DFT results

Task: estimate the transition-state theory on r2SCAN+rVV10 result for the reaction [C6H5N]H* + InCp → [C6H5N]In* + CpH (InCp = (cyclopentadienyl)indium) at a full inhibitor layer of aniline (bound by aniline → C6H6N* + ½ H2; 4.5 per nm²), less one molecule per cell, on pristine TiN(100) (1.78 nm² supercell, gas pressure 10 Pa) (remark: not checked against measurements; its electronic state is in doubt; with estimated vibrations).
Answer: Arrhenius activation energy of the reaction from the adsorbed state at 250 °C 1.30 eV, log10 of the pre-exponential factor for the reaction from the adsorbed state in s⁻¹ at 250 °C 12.5 and decadic logarithm of the rate coefficient in s⁻¹ for reaction out of the adsorbed state at 250 °C 0.0